Calculated properties

Compound, System, Functional, Remark, Binding energy (positive if bound) relative to interstitial H 5.8 Å into the amorphous InGaZnO4 (Fermi level at the VBM of amorphous InGaZnO4) [eV], Binding energy (positive if bound) relative to interstitial H 5.8 Å into the amorphous InGaZnO4 (Fermi level at mid-gap of amorphous InGaZnO4) [eV], Binding energy (positive if bound) relative to interstitial H 5.8 Å into the amorphous InGaZnO4 (Fermi level at the CBM of amorphous InGaZnO4) [eV]
O-site C with added H close to the a-HfO2/a-InGaZnO4 interface, 3.1 Å into the amorphous InGaZnO4 from interface 1, r2SCAN, one site in one model; includes a wider rearrangement of the stack; an unsure charge correction; the passivant doesn't stay bonded at the defect; its depth differs with its charge; not checked against measurements, 0.06, 0.06, 0.06